Formula	Space group	System	Functional	Formation energy [eV]
tetragonal Sr₃ScIn₁₂	P4/mmm, no. 123	neutral antisite Sc on the Sr sublattice (site 2 of 2), 32-atom cell, from the pure elements	GGA-PBEsol	0.10